{"formula": "Sn_2 on TiN(111):F, with F in all sites of the next N layer", "case": "lowest-energy structure found, unreacted with the surface", "xc": "RPBE", "remark": "the same calculation in r2SCAN+rVV10 missed its lab check; an idealized termination", "mean adsorption energy per atom relative to free atoms (positive = exothermic) [eV]": 1.21}
{"formula": "Pd_5 on unpassivated Si(100) p(2×2) (buckled-dimer reconstruction)", "case": "lowest-energy structure found, unreacted with the surface", "xc": "r2SCAN+rVV10", "remark": "this method missed its lab check; rests on an intact structure that is metastable against reacting with the surface; the flat form isn't level", "mean adsorption energy per atom relative to free atoms (positive = exothermic) [eV]": 4.54, "fragmentation energy into adsorbed clusters of 3 and 2 atoms [eV]": 0.73}
{"formula": "2-atom niobium nucleus on the clean monoclinic HfO2(-111) surface", "case": "lowest-energy structure found, unreacted with the surface", "xc": "rev-vdW-DF2", "remark": "the same calculation in r2SCAN+rVV10 missed its lab check; the program warned about an electronic state", "mean adsorption energy per atom relative to free atoms (positive = exothermic) [eV]": 4.50}
{"formula": "2-atom tin nucleus on the clean RuAl(110) surface", "case": "lowest-energy structure found, unreacted with the surface", "xc": "DFT (PBEsol)", "remark": "the same calculation in r2SCAN+rVV10 missed its lab check; the program warned about an electronic state", "mean adsorption energy per atom relative to free atoms (positive = exothermic) [eV]": 4.70}
{"formula": "2-atom Nb nucleus on an Ir(111) substrate", "case": "lowest-energy structure found, unreacted with the surface", "xc": "DFT (PBEsol)", "remark": "the same calculation in r2SCAN+rVV10 missed its lab check; the program warned about an electronic state", "mean adsorption energy per atom relative to free atoms (positive = exothermic) [eV]": 7.54}
{"formula": "6-atom Sn nanocluster on the (101) face of α-cristobalite SiO2 carrying 2.4 Me3SiO groups/nm² and 2.4 OH groups/nm²", "case": "lowest-energy structure found, unreacted with the surface", "xc": "r2SCAN+rVV10", "remark": "this method missed its lab check; may include a change of the surface itself", "mean adsorption energy per atom relative to free atoms (positive = exothermic) [eV]": 2.76, "fragmentation energy into adsorbed clusters of 3 and 3 atoms [eV]": 4.55}
{"formula": "2-atom Nb nucleus on a Rh(111) substrate", "case": "lowest-energy structure found, unreacted with the surface", "xc": "DFT (PBEsol)", "remark": "the same calculation in r2SCAN+rVV10 missed its lab check; the program warned about an electronic state", "mean adsorption energy per atom relative to free atoms (positive = exothermic) [eV]": 7.47}
{"formula": "Bi_3/θ-TaN(0001):NH (1 ML, on the next N sites)", "case": "lowest-energy structure found, unreacted with the surface", "xc": "r2SCAN+rVV10", "remark": "this method missed its lab check; the program warned about an electronic state; the slab's magnetism may be an artefact; an idealized termination", "mean adsorption energy per atom relative to free atoms (positive = exothermic) [eV]": 1.75}